DFT results

LaAuAl [P-6m2] was studied in r²SCAN, where its mean atomic volume equals 24 Å³ per atom.

Within r²SCAN, cubic Mn₃Ru [Fm3̄m, no. 225] is found to have a net spin moment of 1.1 μ_B/atom.

Ba3Fe4CrO12 [C2] was studied in r2SCAN+U, where its mean atomic volume equals 16 Å³ per atom.

trigonal BaTeO₂F₂ [P3₁21, no. 152] was studied in PBE, where its mean atomic volume equals 19 Å³ per atom.